Computed values

| crystal | space group | system | theory | remark | surface energy per unit area [J m⁻²] |
|---|---|---|---|---|---|
| trigonal CdSiCS(112̄0) surface | P3m1, trigonal | film thickness 8.3 Å | PET-OMAD-S (machine-learned potential) | - | 0.49 |
| AlB2-type niobium diboride(112̄0) surface | P6/mmm, hexagonal | film thickness 6.2 Å | SevenNet-l3i5 (machine-learned potential) | - | 1.93 |
| L12 ScPt3 | Pm-3m | (111) surface, 4.6 Å film | r²SCAN | doubtful: it includes the strain energy of another functional's geometry | 1.86 |
| Ru2GeSi | Pmn21 | (010) surface, 11.7 Å film | PET-OMAD-S (machine-learned potential) | - | 2.21 |
| orthorhombic PtPdGeSi(010) surface | Pmc2₁, orthorhombic | film thickness 12.2 Å | GGA-PBEsol | - | 1.75 |
| PdNiGe | P4/nmm | (001) surface, 12.6 Å film | GGA-PBE | - | 1.03 |
| wurtzite indium monoantimonide(101̄0) surface | P6₃mc, hexagonal | film thickness 15.9 Å | GGA-PBE | doubtful: it includes the strain energy of another functional's geometry | 0.34 |
| rhombohedral Li₂HCl(112̄0) surface | R3̄m, rhombohedral | film thickness 5.0 Å | PW91 | doubtful: it includes the strain energy of another functional's geometry | 0.32 |
| monoclinic zirconium titanate (ZrTiO₄) | C2/m, monoclinic | (110) surface plane, film thickness 7.3 Å | GGA-PBEsol | - | 0.63 |
| rocksalt lead monosulfide(001) surface | - | film thickness 18.1 Å | r2SCAN+rVV10 | - | 0.34 |
| Pb5SeTe4 | C2/m | (100) surface, 13.2 Å film | GGA-PBE | - | 0.29 |
| rhombohedral Al₂CS(112̄0) surface | R3m, rhombohedral | film thickness 5.2 Å | GGA-PBEsol | - | 1.44 |
| In4AlAs2Sb3 | R3m | (11-20) surface, 9.0 Å film | r²SCAN | - | 0.47 |
| chlorargyrite (silver monochloride) | - | (001) surface plane, film thickness 16.3 Å | GGA-PBE | doubtful: it includes the strain energy of another functional's geometry | 0.10 |
| rocksalt lead monotelluride(110) surface | Fm3̄m, cubic | film thickness 13.9 Å | PET-OMat-S (machine-learned potential) | - | 0.21 |
| 1H-CaAlSi(112̄0) surface | P6̄m2, hexagonal | film thickness 4.2 Å | r²SCAN | doubtful: it includes the strain energy of another functional's geometry | 1.10 |